First-principles data

1. ordered RbTe0.5S0.5 (No. 62): AMSET without the carriers' screening of phonons (r2SCAN's bands fitted to HSE06's, with spin-orbit coupling) μp at 600 K from AMSET 0.0 cm² V⁻¹ s⁻¹, peak thermoelectric power factor (PF) for holes calculated with AMSET at 600 K 0.5 μW/(cm K²), thermoelectric power from AMSET for 10¹⁹ holes/cm³ at 600 K 511 μV/K, p-type zT_max at 600 K for an assumed κ_lat 0.03, hole drift mobility along the second-best axis at T = 600 K from AMSET 0.0 cm² V⁻¹ s⁻¹, polar optical phonon scattering rate of holes in the pure crystal at 600 K 1345.8 per ps